Computed values

TlBiSeTe (R3m) | SevenNet-l3i5 (machine-learned potential) (remark: without LO-TO splitting) | maximum zone-center phonon frequency (no LO-TO splitting): 124 cm⁻¹
HfMoCN (P3m1) | LDA (remark: without LO-TO splitting) | maximum zone-center phonon frequency (no LO-TO splitting): 734 cm⁻¹
ordered W0.5Mo0.5B2 (R3m) | PET-MAD-S 1.6 (machine-learned potential) (remark: without LO-TO splitting) | maximum zone-center phonon frequency (no LO-TO splitting): 877 cm⁻¹
GaAlAsBi (R3m) | PET-OMAD-S (machine-learned potential) (remark: without LO-TO splitting) | maximum zone-center phonon frequency (no LO-TO splitting): 336 cm⁻¹
Li3ZnSn (R3m) | SevenNet-0 (machine-learned potential) (remark: without LO-TO splitting) | maximum zone-center phonon frequency (no LO-TO splitting): 312 cm⁻¹
HfSnS2Se2 (Pm) | SevenNet-0+D3(BJ) (machine-learned potential) (remark: without LO-TO splitting) | maximum zone-center phonon frequency (no LO-TO splitting): 292 cm⁻¹
TaNbC (P3m1) | PBEsol (remark: without LO-TO splitting) | maximum zone-center phonon frequency (no LO-TO splitting): 650 cm⁻¹
HfMoP2 (Imm2) | PET-OMat-S (machine-learned potential) (remark: without LO-TO splitting) | maximum zone-center phonon frequency (no LO-TO splitting): 372 cm⁻¹
Cs5Sr2Sb3 (I4/mmm) | PBEsol (remark: without LO-TO splitting) | maximum zone-center phonon frequency (no LO-TO splitting): 121 cm⁻¹
InGaSe3 (R3m) | PBE+D4 (remark: without LO-TO splitting) | maximum zone-center phonon frequency (no LO-TO splitting): 286 cm⁻¹
Ti2PtNiGe2 (R3m) | PBEsol (remark: without LO-TO splitting) | maximum zone-center phonon frequency (no LO-TO splitting): 296 cm⁻¹
TiWGe (P-62m) | PET-OMat-S (machine-learned potential) (remark: without LO-TO splitting) | maximum zone-center phonon frequency (no LO-TO splitting): 302 cm⁻¹